First-principles data

With HISS, we obtain for an N vacancy with added H and F near the interface of Al2O3 on GaN(0001) (1.5 Å into the GaN from interface 1, the Ga face, (0001), of GaN against Al2O3) (remark: one site in one model; a metastable level in HSE06; includes a wider rearrangement of the stack; an unsure charge correction; the same calculation in HSE06 missed its lab check) an ε(-2/-3) − E_VBM, GaN of 4.03 eV. Calculations on an N vacancy near the interface of SiO2 on the polar faces of GaN (1.3 Å into the GaN from interface 1, the Ga face, (0001), of GaN against SiO2) with r²SCAN (remark: one site in one model; a metastable level in HSE06; the defect moves or rebonds away from this site; includes a wider rearrangement of the stack; an unsure charge correction; the same calculation in HSE06 missed its lab check) yield an ε(+3/+2) − E_VBM, GaN of 2.10 eV. With r²SCAN, we obtain for a near-interface H interstitial at Al2SiO5 on GaN(0001) (5.1 Å into the GaN from interface 2, the N face, (000-1), of GaN against Al2SiO5, bonded to 1 N at charge +1, bonded to 3 Ga at charge -1) (remark: one site in one model; a metastable level in HSE06; the same calculation in HSE06 missed its lab check) an ε(0/-1) − E_VBM, GaN of 1.45 eV. Calculations on a vacant Al site close to the coherent, pseudomorphic Al0.5Ga0.5N/GaN(0001) interface (6.0 Å into the Al0.5Ga0.5N from interface 2, the N face, (000-1), of GaN against Al0.5Ga0.5N, at a site bonded to 4 N) with HISS (remark: one site in one model; the same calculation in HSE06 missed its lab check) yield an ε(0/-1) − E_VBM, GaN of 1.47 eV, an ε(-1/-2) − E_VBM, GaN of 2.03 eV and an ε(-2/-3) − E_VBM, GaN of 2.37 eV. Calculations on a three-Ga-backed N dangling-bond trap near the Si3N4-on-GaN(1-100) interface (1.1 Å into the GaN from interface 2) with r²SCAN (remark: one site in one model; the same calculation in HSE06 failed its lab check on Si and SiC) yield an ε(0/-1) − E_VBM, GaN of 1.06 eV.